bare Si(100) in the p(2×2) buckled-dimer reconstruction, surface Si atom (bonded to H and 3 Si, and to Al of the adsorbate; 0.6 Å below the adsorbate-free surface's top heavy atom) beside reacted AlHMe2 (split into CH4Al (on Si) and CH3 (on Si)), coverage 0.85 per nm² by r2SCAN on r2SCAN+rVV10 geometries (remark: other products may be lower) -> Bader charge of Si (ground state) 0.06 e, Bader charge of Si (with the core hole, counting its charge) -0.83 e